According to r²SCAN, diffusion of the Al vacancy along the Σ3 (112)[1-10] symmetric tilt grain boundary in CsCl-type NiAl (remark: not checked against measurements) has a barrier height for diffusive migration along [1-10] of 1.65 eV, a barrier height for diffusive migration along [11-1] of 2.03 eV, a minimum migration barrier over directions, relative to the bulk value of -0.34 eV and a migration barrier in the easiest direction minus the bulk's, plus the segregation energy of -0.73 eV. According to RPBE, diffusion of the Co vacancy along the coincidence interface of Si-terminated CoSi2(111) with N-terminated WC-type TaN(0001) (lattices matched 7:12 by surface cells, in-plane rotation 10.9°, TaN lattice strained to fit by -2.2% and -2.2%) (remark: the same calculation in r2SCAN missed its lab check; an idealized interface; a lower structure may exist; the clean interface may be only metastable) has a barrier height for diffusive migration along [-101] of 1.42 eV, a barrier height for diffusive migration along [1-21] of 1.42 eV, a minimum migration barrier over directions, relative to the bulk value of -0.90 eV and a migration barrier in the easiest direction minus the bulk's, plus the segregation energy of -2.20 eV. According to optB86b-vdW on r²SCAN geometries, Na migration by the vacancy mechanism in W (Im-3m) (on W's site, paired with a vacancy of W) (remark: not checked against measurements) has a migration barrier in all three dimensions of 1.71 eV, an energy of the highest solute–vacancy exchange transition state above the lowest-energy solute–vacancy pair of 0.41 eV and a solute–vacancy binding energy (positive = attractive) of 0.24 eV. At the optB86b-vdW on r²SCAN geometries level, Zn_i migration in cubic TiN (Fm-3m) (remark: not checked against measurements) shows a migration barrier in all three dimensions of 1.27 eV and an E_sol of Zn at the highest saddle point (μ_Zn = E_bulk) of 10.40 eV. According to HSE, B migration by the vacancy mechanism in C (Fd-3m) (path: the lowest for long-range travel, on C's site, paired with a vacancy of C, charge -2) (remark: the pair may not be bound) has a migration energy barrier of 3.76 eV. According to GGA-PBEsol, O migration by the interstitial mechanism in beta-Si3N4 (P63/m) (path: the lowest for long-range travel along one line, charge -2) (remark: not checked against measurements) has a migration energy barrier of 0.45 eV. At the r²SCAN level, Al_Os-V_Os pair in cubic OsAl (Pm-3m) (remark: this method missed its lab check on diffusion in compounds; uses lower magnetic states in which it wasn't relaxed) shows a migration energy barrier of 2.95 eV, a sum of defect formation energy and migration barrier, stoichiometric crystal at 300 °C of 5.24 eV and a migration barrier relative to the lowest metastable state along the path of 2.78 eV. According to RPBE, the Al vacancy on Al-terminated D019 Al3Y(10-11) (unreconstructed surface, lowest-energy termination) (remark: the same calculation in r2SCAN missed its lab check on pure metals' adatoms; uses lower magnetic states in which it wasn't relaxed; this ideal face wouldn't be stable in equilibrium) has an E_m∥, migration barrier in the [010] direction of 1.39 eV, an Arrhenius activation energy for diffusion (formation + migration) in direction [010], stoichiometric material at 300 °C of 1.60 eV, a migration barrier across [010] of 1.60 eV and an E_f + E_m, diffusion ⊥ [010], stoichiometric, 300 °C of 1.82 eV. According to optB86b-vdW on r²SCAN geometries, Ru migration by the interstitial mechanism in NbN (P-6m2) (remark: not checked against measurements) has a migration barrier within the (001) plane of 1.60 eV, a migration barrier in all three dimensions of 2.35 eV and an E_sol of Ru at the highest saddle point (μ_Ru = E_bulk) of 11.93 eV. At the r²SCAN level, diffusion of the interstitial O in bulk CsCl-type RhAl (remark: not checked against measurements) shows an activation energy for migration of 0.45 eV. At the r²SCAN level, diffusion of the Al vacancy along the coincidence interface of NiAl(110) with Ru(0001) (commensurate 8:15 supercell, rotated 30°, with Ru strained -0.2%/-2.2%) (remark: this method missed its lab check; an idealized interface) shows a barrier height for diffusive migration along [001] of 1.60 eV, a barrier height for diffusive migration along [1-10] of 1.85 eV, a minimum migration barrier over directions, relative to the bulk value of -0.39 eV and a migration barrier in the easiest direction minus the bulk's, plus the segregation energy of -0.89 eV. At the optB86b-vdW on r²SCAN geometries level, Ru_i migration in trigonal Nb2N (P-31m) (remark: not checked against measurements; a lower, disordered structure isn't counted) shows a migration barrier within the (001) plane of 0.42 eV, a migration barrier in all three dimensions of 1.38 eV and an E_sol of Ru at the highest saddle point (μ_Ru = E_bulk) of 6.26 eV. At the RPBE level, diffusion of the pair of substitutional S and a vacancy on Al sites along the Σ5 (310)[001] symmetric tilt grain boundary in L12 Al3Sc (remark: not checked against measurements) shows a barrier height for diffusive migration along [001] of 1.31 eV, a barrier height for diffusive migration along [1-30] of 2.04 eV, a minimum migration barrier over directions, relative to the bulk value of 0.08 eV and a migration barrier in the easiest direction minus the bulk's, plus the segregation energy of -2.10 eV. According to optB86b-vdW on r²SCAN geometries, Na_i migration in hexagonal Ti5Si3 (P6_3/mcm) (remark: not checked against measurements) has an energy barrier for migration parallel to [001] of 0.66 eV, an upper bound on the migration barrier for three-dimensional diffusion of 4.10 eV and an E_sol of Na at the highest saddle point (μ_Na = E_bulk) of 4.17 eV. According to HSE, interstitial vanadium diffusion in Si (path: the lowest for long-range travel, charge +2) has a migration energy barrier of 1.56 eV. At the RPBE level, a single-atom vacancy on body-centred cubic Mo(110) (larger simulation cell, 126 sites, ideal bulk termination) (remark: the same calculation in r2SCAN missed its lab check on pure metals' adatoms) shows an E_m∥, migration barrier in the [001] direction of 1.16 eV and a migration barrier across [001] of 1.16 eV. At the r²SCAN level, Ru migration by the vacancy mechanism in Ti2CN (I41/amd) (an ordered alloy, on Ti's site, paired with a vacancy of Ti) (remark: not checked against measurements; activation energies built on it missed their lab check) shows a migration barrier in all three dimensions of 4.11 eV and an energy of the highest solute–vacancy exchange transition state above the lowest-energy solute–vacancy pair of 4.09 eV. According to RPBE, diffusion of iridium-site germanium via iridium vacancies in Ir (path: the lowest for long-range travel) has a migration energy barrier of 2.06 eV. At the r²SCAN level, Al_ad on fcc Al(210) (larger simulation cell, 180 sites, ideal bulk termination) (remark: this method missed its lab check; this ideal face wouldn't be stable in equilibrium) shows an E_m∥, migration barrier in the [001] direction of 0.66 eV and a migration barrier across [001] of 0.77 eV. According to GGA-PBEsol, the point defect Si_i in orthorhombic YSi (Cmcm) (remark: the same calculation in r2SCAN missed its lab check on diffusion in compounds; a lower path may exist) has an energy barrier for migration in the a direction, E_m of 1.32 eV, a total activation enthalpy of diffusion along [100], ΔH_f + ΔH_m, at stoichiometry and 300 °C of 4.18 eV, a migration barrier along b of 1.32 eV, an activation energy for diffusion along b (formation + migration), stoichiometric crystal at 300 °C of 4.18 eV, a migration energy along the c axis of 0.89 eV and a Q∥c (formation plus migration), stoichiometric crystal at 300 °C of 3.75 eV. According to r²SCAN, Cu migration by the interstitial mechanism in WSi2 (I4/mmm) (remark: not checked against measurements) has a migration barrier within the (001) plane of 3.18 eV and an upper bound on the migration barrier for three-dimensional diffusion of 4.04 eV. At the r²SCAN level, Ru vacancy in Ru (P63/mmc) (remark: this method missed its lab check on diffusion in compounds, but not in pure metals) shows an E_m in the basal plane of 2.39 eV, a Q⊥c (formation plus migration) of 5.27 eV, a migration energy along the c axis of 2.39 eV and an E_a for diffusion along [001], including the defect formation energy of 5.27 eV. At the r²SCAN level, Ca_i migration in zinc-blende SiGe (an ordered alloy, path: the lowest for long-range travel, charge +2) (remark: not checked against measurements) shows a migration energy barrier of 1.55 eV, a volume of migration, defined as +∂E_m/∂p of 4.7 Å3, a strain derivative of the migration barrier for biaxial strain in the (001) plane (tensile positive) of -32 meV/%, a min. dE_m/dε over orientations (uniaxial stress ∥ [110], tensile ε > 0) of -72 meV/% and a (∂E_m/∂ε)_max over orientations, uniaxial stress along [110], tension positive of 41 meV/%. According to RPBE, the Nb adatom on the Al termination of DO22 Al3Nb(103) (unreconstructed surface, lowest-energy termination) (remark: the same calculation in r2SCAN missed its lab check on pure metals' adatoms; its lowest form is Nb on Al's site plus Al adatom; a lower path may exist; uses lower magnetic states in which it wasn't relaxed; this ideal face wouldn't be stable in equilibrium) has a migration barrier across [010] of 1.91 eV, an E_f + E_m, diffusion ⊥ [010], stoichiometric, 300 °C of 3.04 eV, a transition-state energy above the lowest-lying metastable state on the migration path across [010] of 1.79 eV and an E_TS − E(unreconstructed defect) for migration across [010] of 1.61 eV.